Computed values

formula; space group; theory; result
C8H10K2O10; P2_1/c; r2SCAN+rVV10; "m_h* (16° from c*) 8.3 mₑ; hole effective mass along b 30 mₑ"
olivine FePO4; Pnma; r2SCAN+U; "a-axis hole effective mass 3.4 mₑ; hole effective mass along b 3.5 mₑ"
TlGa(SeO4)2; C2/m; r2SCAN meta-GGA; "effective mass of holes at an angle of 14° to [10−1] 2.9 mₑ; hole effective mass along b 3.2 mₑ; effective mass of holes at an angle of 14° to [101] 21 mₑ"
Cs2Pt3Se4; Fmmm; r2SCAN+rVV10; "hole effective mass along b 0.68 mₑ; m*_h,∥c 0.85 mₑ; a-axis hole effective mass 1.8 mₑ"
SrAgP2O7; P2_1/c; r2SCAN meta-GGA; "hole effective mass along b 16 mₑ; a-axis hole effective mass 26 mₑ"
Sr4SbPO; I4mm; r2SCAN+rVV10; "in-plane (ab) hole effective mass 0.34 mₑ; m*_h,∥c 37 mₑ"
ZnAlSbTe; R3m; r2SCAN+rVV10; "in-plane (ab) hole effective mass 0.30 mₑ; m*_h,∥c 1.1 mₑ"
Ba2ZrOSe3; Immm; r2SCAN+rVV10; "a-axis hole effective mass 0.31 mₑ; hole effective mass along b 0.99 mₑ; m*_h,∥c 1.4 mₑ"